Q: What does CCSD(T)//ωB97X-D3(BJ) give for ion-pair production in the gas phase (e + CHF2I → CHFI⁺ + F⁻ + e) (remark: not checked against measurements)?
A: The thermochemical threshold at 0 K is 9.66 eV.

Task: estimate the r2SCAN ΔSCF result for an O atom (neighbours Ga at 1.84 Å (which has 4 O), Ga at 1.90 Å (5 O), In at 2.13 Å (4 O); 3.03 Å from the defect) at interstitial H (charge -1; as H on metal; nearest metals In at 1.7 Å, Zn at 3.0 Å, Ga at 3.2 Å, Zn at 3.4 Å and Zn at 3.5 Å) in amorphous InGaZnO4 (cooled at 270 K/ps) (remark: not checked against measurements; a learned potential made the glass; usually not the lowest form at this charge; without the cell's charged background, about 0.2 eV higher per unit of positive charge).
Answer: O 1s XPS binding energy shift vs. the mean over O atoms in the defect-free film -0.44 eV

Task: estimate the r2SCAN + Boltzmann transport with a constant mean free path result for Y2Rh3Sn5 (Cmc21, orthorhombic) (geometry optimized at the r²SCAN level, axis convention a < c < b) (remark: not checked against measurements).
Answer: transverse Lorentz-force magnetoresistance Δρ/ρ (mean over three axes, B × MFP = 100 T nm) 3.6 %, transverse Lorentz-force magnetoresistance Δρ/ρ (mean over three axes, B × MFP = 1000 T nm) 80 %, orbital LMR at B × MFP = 100 T nm (mean of three axes) 1.4 % and orbital LMR at B × MFP = 1000 T nm (mean of three axes) 22 %

Task: estimate the DFT (LDA) result for perovskite BaTiO3 with 1 Ti replaced by Al and 1 O by F in a supercell of 8 formula units (lowest-energy configuration found, relaxed at zero stress, space group Cm, pseudocubic axes a ≤ b ≤ c, single domain, clamped, 0 K) (remark: the same calculation in r2SCAN+rVV10 missed its lab check; seems to include a switch that may be irreversible; the cell is polar, so this may be a frozen ferroelectric's response).
Answer: b-axis relative permittivity between −1 and +1 MV/cm 147, ΔPb at 1 MV/cm (stiffer polarity) 10.92 μC/cm2, energy storage density at 1 MV/cm along b, in the stiffer direction 3.84 J/cm³, field-induced polarization at 1 MV/cm along b in the softer sense 14.96 μC/cm2 and ESD at 1 MV/cm along b (softer bias polarity) 3.91 J/cm³

Q: What does PBE0-D3(BJ)/SMD//B3LYP-D4 give for NH2O⁻-mediated Si–Si scission of SiH3-SiH3 (a cluster representing silicon) in aqueous medium (3 further explicit waters, etchant at 1 mol/L) (remark: this method missed its lab check)?
A: The Gibbs free energy of the reactant complex relative to the separated reactants at 25 °C is 23.2 kJ mol⁻¹ and the relative Gibbs energy of the post-reaction complex (25 °C, separated reactants as zero) is -55.4 kJ mol⁻¹.

Q: What does DFT (r2SCAN) give for an O atom (bonded to 3 In and 1 Zn; 3.90 Å from the defect) at an O vacancy holding two H (charge 0; as two H on metals; the missing O was bonded to 4 In; nearest metals In at 2.1 Å, In at 2.2 Å, In at 2.7 Å, In at 3.0 Å and In at 3.5 Å) in amorphous InZnO_x (In/Zn = 2/1) (remark: such values missed their lab check; a learned potential made the glass; the structure isn't a minimum in HSE06)?
A: The ¹⁷O QCC (C_Q) is -2.85 MHz and the EFG asymmetry parameter η is 0.26.

Q: What does harmonic transition-state theory on r2SCAN+rVV10//rev-vdW-DF2 give for Al(CH3)3F* + MoO2F* → Al(CH3)2F* + MoO2(CH3)F* on Mo(110) (remark: the same calculation in rev-vdW-DF2 missed its lab check on barriers; close to its periodic image, so may depend on the cell's size; only an estimate, as no saddle converged)?
A: The log10 of the forward rate constant in s⁻¹ at 200 °C, per site at unit coverages is 10.3, the log10 of the forward rate constant in s⁻¹ at 300 °C, per site at unit coverages is 10.5 and the log10 of the forward rate constant in s⁻¹ at 400 °C, per site at unit coverages is 10.7.

Q: What does r2SCAN+rVV10 give for an m-HfO2 (-111) slab in vacuum (P21/c, 6 cation layers) (bare slab, 2 Gd_Hf + 1 V_O per 44 Å² cell, Gd in the topmost cation layer) (remark: this method missed its lab check)?
A: The seg. energy w.r.t. mid-slab (favorable if negative) is -1.284 eV per Gd.

Task: estimate the LAK on r2SCAN geometries result for a Zn atom (bonded to 4 O; 2.60 Å from the defect) at an O vacancy holding one H (charge +1; as H on metal; the missing O was bonded to 3 In and 1 Zn; nearest metals In at 2.0 Å, In at 2.3 Å, In at 2.5 Å, Zn at 2.6 Å and Zn at 2.6 Å) in amorphous InZnO_x (In/Zn = 1/1) (remark: such values missed their lab check; a learned potential made the glass; the sign means little, as η is near 1).
Answer: ⁶⁷Zn quadrupole coupling constant (C_Q) -18.5 MHz

Q: What does harmonic transition-state theory on rev-vdW-DF2 give for the reaction Al(N(CH3)2)* + H* → Al* + HN(CH3)2* on Al-terminated Al3Ti(110) (remark: this method missed its lab check on barriers; the saddle is only one stage's, and another may be higher; a lower minimum lies just before the saddle; DFT didn't follow the whole path)?
A: The log10 of the forward rate constant in s⁻¹ at 200 °C, per site at unit coverages is 1.2, the log10 of the forward rate constant in s⁻¹ at 300 °C, per site at unit coverages is 3.5 and the log10 of the forward rate constant in s⁻¹ at 400 °C, per site at unit coverages is 5.1.

Q: What does HSE06 on r2SCAN geometries give for a Zn atom (bonded to 4 O; 2.48 Å from the defect) at an O vacancy (charge 0; the missing O was bonded to 1 Ga and 3 Zn; nearest metals Zn at 1.5 Å, Ga at 1.7 Å, Zn at 1.8 Å, Zn at 2.5 Å and Ga at 3.3 Å) in amorphous GaZnO_x (Ga/Zn = 1/1) (remark: such values missed their lab check; a learned potential made the glass)?
A: The ⁶⁷Zn quadrupole coupling constant (C_Q) is 28.7 MHz.

Q: What does DFT (r2SCAN) give for a free-standing 0.64 nm thick (110) film of IrAl (Pm-3m) (3 atomic layers, with 7.9 N atoms/nm² adsorbed in an ordered layer on the top face) (remark: this method missed its lab check on elements' work functions; the adsorbed layer is unstable against desorbing as molecules)?
A: The mean work function φ (upper and lower surfaces) is 5.55 eV.

Task: estimate the r2SCAN+rVV10 result for Si-doped, O-deficient polar orthorhombic Pca2_1 HfO2 with Si on 3.12% of cation sites and uncompensated vacancies on 1.56% of O sites (zero stress, single Hf31SiO63 SQS, single domain, axis 1 ∥ long axis, axis 3 ∥ P (fluorite reference)) (remark: not checked against measurements).
Answer: piezoelectric charge coefficient (d33) -2.7 pm/V, piezoelectric charge coefficient (d31) -2.7 pm/V, piezoelectric charge coefficient (d32) -1.2 pm/V, piezoelectric charge coefficient (d15) -3.0 pm/V, piezoelectric charge coefficient (d24) 8.6 pm/V and effective piezoelectric coefficient d33,f of a clamped film along c -3.85 pm/V

Q: What does r2SCAN+rVV10 give for MoO2Br2 adsorbed on hydroxylated (-111) surface of monoclinic ZrO2, with 4.5 bridging OH groups per nm² (1.33 nm² supercell) (remark: not checked against measurements; includes a rearrangement of the surface; the adsorbed molecule has a nearly broken bond)?
A: The energy of molecular adsorption, with negative values meaning bound is -2.69 eV.

Task: estimate the r2SCAN+rVV10 result for perovskite SrHfO3 with 1 Mg_Hf and 2 Ta_Hf substitutions in 8 formula units (lowest-energy arrangement identified, zero stress, space group P-1) (remark: not checked against measurements).
Answer: effective co-ordination number of magnesium 5.9, maximum Mg displacement from the ideal position 0.00 angstrom, average Ta bond length 1.987 angstrom, shortest bond distance involving tantalum 1.953 angstrom, effective co-ordination number of tantalum 6 and maximum Ta displacement from the ideal position 0.00 angstrom

Task: estimate the PBEsol + defect scattering theory result for interstitial Al in Al2Lu (Fd-3m) (remark: not checked against measurements; a host atom left its site as it relaxed).
Answer: residual resistivity per atomic percent in the dilute limit 27.9 μΩ cm per at.%

Task: estimate the r2SCAN+rVV10 result for the reaction CF3COOH → O2CCF3* + H* (opening one of the surface's Si-N bonds) on amorphous Si3N4 with 4.3×10¹⁴ cm⁻² NH2 and 4.3×10¹⁴ cm⁻² NH (1.16 nm² supercell) (remark: its edge-sharing tetrahedra may be unusually reactive; one patch of a glass that a learned potential made; the slab has a lower form).
Answer: length of the H-N bond created by the reaction, measured in the product 1.01 angstrom and length of the O-Si bond created by the reaction, measured in the product 1.75 angstrom

Q: What does transition-state theory on CCSD(T)//PBE0-D3(BJ) give for the gas-phase reaction SiH3Cl + HF → SiH2FCl + H2 (remark: not checked against measurements; the barrier from the reactants' complex may be much higher)?
A: The log10 of the pseudo-first-order rate constant in s⁻¹ at 100 Pa of co-reactant and 200 °C is -10.7, the log10 of the pseudo-first-order rate constant in s⁻¹ at 100 Pa of co-reactant and 300 °C is -8.3 and the log10 of the pseudo-first-order rate constant in s⁻¹ at 100 Pa of co-reactant and 400 °C is -6.5.

Q: What does DFT-PBEsol give for polar orthorhombic (Pca21) ZrO2 with Ti on 25% of the cation sites (stress-free, one quasi-random Zr24Ti8O64 cell, uniform polarization reversal with oxygen crossing the cation planes, through Pbcm) (remark: the same calculation in r2SCAN+rVV10 missed its lab check; real films switch at far lower fields)?
A: The intrinsic coercive field for forward switching, from the steepest slope of the energy path is 11.5 MV/cm and the intrinsic coercive field from the maximum slope of the switching path, backward is 11.8 MV/cm.

Q: What does HISS give for Mg_Si in alpha-quartz silicon dioxide (spin-polarized, total moment 1 μB at charge state -1 and 0 μB at charge state -2)?
A: The configuration-coordinate difference ΔQ between the q = -1 and q = -2 equilibrium geometries is 2.48 amu^½ Å and the largest atom displacement on changing charge state, -1/-2 is 0.23 angstrom.

Task: estimate the ωB97X-D3(BJ) result for gaseous AlH2Ph (name: dihydrido(phenyl)aluminium).
Answer: distance from central Al to ligand H 1.588 angstrom, distance from central Al to ligand C 1.938 angstrom, θ(C–Al–H) 119 degrees and angle between two Al–H bonds 121 degrees

Q: What does HSE06 ΔSCF on r2SCAN geometries give for Ga_P in indium(III) phosphide (charge -2, atom: P with 4 In at 2.53 to 2.60 Å, 4.2 Å from the defect) (remark: such values missed their lab check, which had only other elements; one k-point can split like atoms by about 0.3 eV)?
A: The P 2p core-level shift relative to the perfect crystal is -0.59 eV.

Q: What does DD-r2SCAN give for W_Hf–H_i in ordered Hf0.5Zr0.5O2 (Pc, monoclinic) (ordered alloy, ground-state structure in each charge state) (remark: the supercell may bias an open shell's anisotropy; not checked against measurements)?
A: The dΔE_f/dε for (001) in-plane biaxial strain (positive in tension), q = -1, εF = 0 at the VBM is 11 meV/% and the strain derivative of the defect formation energy under uniaxial tension along [100], charge state -1, Fermi level at the VBM is 41 meV/%.

Task: estimate the PBEsol + Landauer transport result for W at the Σ5 (310)[001] symmetric tilt grain boundary in fcc Rh (substituting for Rh, 4.38 solute atoms per nm²) (remark: the same calculation in r2SCAN missed its lab check on pure metals' clean boundaries; may not be converged).
Answer: impurity-induced excess boundary resistance (resistance × area) 0.137 fΩ m², RA product 0.681 fΩ m², ⟨R⟩, average electron reflection probability 61.5 % and Landauer conductance per unit area 0.9039 ×10¹⁵ S/m²

Task: estimate the CCSD(T)//ωB97X-D3(BJ) result for gaseous RuO2 (name: ruthenium dioxide) (remark: not checked against measurements).
Answer: adiabatic ionisation potential (AIP) 9.83 eV, vertical electron affinity (VEA) 2.09 eV, adiabatic electron affinity 2.27 eV and vertical detachment energy of the anion 2.20 eV

Q: What does DFT (r2SCAN) give for interstitial O in amorphous In-Ga-Zn oxide (In:Ga:Zn = 4:2:3) (charge -1, with O bonded to Zn at 2.00 Å, Zn at 2.01 Å, In at 2.12 Å) (remark: a learned potential made the glass)?
A: The Bader charge of that O is -1.11 e.

Task: estimate the CCSD(T)//ωB97X-D3(BJ) result for the gas-phase dissociative electron attachment e⁻ + n-C6H14 → nBu⁻ + C2H5 (parent molecule: hexane) (remark: not checked against measurements).
Answer: thermochemical threshold at 0 K 3.73 eV

Q: What does r2SCAN+rVV10//rev-vdW-DF2 give for CH2NH* on Si-terminated t-WSi2(112) (remark: the same calculation in rev-vdW-DF2 missed its lab check)?
A: The ΔE_ads (negative for stable adsorption) is -2.08 eV and the ΔEf (vs. CH4(g), NH3(g), H2(g)) is 0.61 eV.

Task: estimate the DFT (r2SCAN) result for an O atom (bonded to 1 In, 1 Ga and 2 Zn; 3.07 Å from the defect) at interstitial H (charge +1; as a hydroxyl; nearest metals Ga at 2.4 Å, Zn at 2.6 Å, Zn at 2.8 Å, Ga at 2.8 Å and In at 3.0 Å) in amorphous 1:1:2 indium-gallium-zinc oxide (remark: not checked against measurements; a learned potential made the glass; without the cell's charged background, about 0.2 eV higher per unit of positive charge; with the core hole its sign may differ).
Answer: O 1s binding energy shift without final-state effects, relative to the O average in the defect-free film -0.19 eV and initial-state O 1s core-level shift (CLS) from the same atom's binding energy in the pristine structure 0.06 eV

Task: estimate the r2SCAN+rVV10 result for the band of the bend of GeH bonded to Ge and two Si (2 modes per cell) at the reacting site after the step GeH4(g) → GeH3* + H* (at the two atoms of one dimer (bare Ge and bare Ge)) on otherwise hydrogen-saturated 2×1 silicon (001) surface (cell area 2.4 nm²) (remark: the product may have lower forms).
Answer: minimum harmonic wavenumber among the band's modes 560 cm^-1 and maximum harmonic wavenumber among the band's modes 579 cm^-1

Q: What does LAK on r2SCAN geometries give for an In atom (bonded to 6 O at 2.07 to 2.28 Å) (the higher in coupling of 2 such) in amorphous In2O3 (defect-free, quenched sample 2) (remark: such values missed their lab check, which had only other elements; a learned potential made the glass)?
A: The quadrupole coupling constant C_Q of ¹¹⁵In is 174 MHz.

Task: estimate the r2SCAN+rVV10 result for antipolar orthorhombic Pbca HfO2 with a magnesium cation fraction of 3.12% and a compensating oxygen-vacancy concentration of 1.56% of O sites (εxx = εyy = -2% referred to the polar phase's (001) plane, this phase's own lowest-energy orientation, one SQS realization, Hf31MgO63).
Answer: V/N_cation 32.85 Å³ and half the trace of the in-plane stress tensor (tensile positive) -0.3 GPa